First-principles data

r²SCAN gives triclinic BaAl$_{2}$GeS$_{6}$ (P1) an elastic constant (C11) of 73.3 GPa, an elastic constant (C12) of 21.2 GPa, an elastic constant (C13) of 12.5 GPa, an elastic constant (C22) of 70.4 GPa, an elastic constant (C23) of 21.4 GPa and an elastic constant (C33) of 71.5 GPa. r²SCAN gives CaB2TeO6 (R-3) an elastic constant (C15) of -7.3 GPa. r²SCAN gives Zr4FeCoP2 (Pm) an elastic constant (C44) of 104 GPa, an elastic constant (C55) of 82.1 GPa, an elastic constant (C66) of 98.7 GPa, an elastic constant (C15) of -4.9 GPa, an elastic constant (C25) of 6.8 GPa and an elastic constant (C35) of -9.1 GPa. r²SCAN gives monoclinic ordered Mg$_{0.5}$Zn$_{0.5}$S (Cm) an elastic constant (C46) of 8.9 GPa. r2SCAN+rVV10 gives triclinic C$_{10}$H$_{16}$N$_{2}$S$_{4}$ (P-1) an elastic constant (C44) of 2.7 GPa, an elastic constant (C55) of 4.3 GPa, an elastic constant (C66) of 9.4 GPa, an elastic constant (C14) of 2.5 GPa, an elastic constant (C15) of -1.6 GPa and an elastic constant (C16) of -2.6 GPa. r²SCAN predicts that Sc5Sb4As (I4/mmm) has an elastic constant (C11) of 127 GPa, an elastic constant (C12) of 63.9 GPa, an elastic constant (C13) of 27.2 GPa, an elastic constant (C33) of 166 GPa, an elastic constant (C44) of 31.3 GPa and an elastic constant (C66) of 69.4 GPa. r²SCAN gives trigonal bismuth indium vanadium oxide BiInV$_{2}$O$_{8}$ (P-3m1) an elastic constant (C11) of 152 GPa, an elastic constant (C12) of 87.2 GPa, an elastic constant (C13) of 74.6 GPa, an elastic constant (C33) of 165 GPa, an elastic constant (C44) of 20.7 GPa and an elastic constant (C14) of 7.2 GPa. r²SCAN predicts that monoclinic calcium indium nitride Ca$_{2}$InN$_{2}$ (C2/m) has an elastic constant (C44) of 45.2 GPa, an elastic constant (C55) of 49.1 GPa, an elastic constant (C66) of 44.2 GPa, an elastic constant (C15) of 32.4 GPa, an elastic constant (C25) of 7.5 GPa and an elastic constant (C35) of 12.5 GPa. r2SCAN+rVV10 predicts that PdIrTe4 (P2/m) has an elastic constant (C11) of 69.5 GPa, an elastic constant (C12) of 34.5 GPa, an elastic constant (C13) of 39.2 GPa, an elastic constant (C22) of 139 GPa, an elastic constant (C23) of 44.7 GPa and an elastic constant (C33) of 143 GPa. r²SCAN gives TiNbFe4 (F-43m) an elastic constant (C11) of 260 GPa, an elastic constant (C12) of 107 GPa and an elastic constant (C44) of 108 GPa. r²SCAN predicts that HfNiPdPt (Pmmm) has an elastic constant (C11) of 330 GPa, an elastic constant (C12) of 171 GPa, an elastic constant (C13) of 151 GPa, an elastic constant (C22) of 324 GPa, an elastic constant (C23) of 160 GPa and an elastic constant (C33) of 310 GPa. r2SCAN+rVV10 gives orthorhombic Sn$_{3}$Te$_{2}$S (Immm) an elastic constant (C44) of 13.7 GPa, an elastic constant (C55) of 63.8 GPa and an elastic constant (C66) of 17.8 GPa.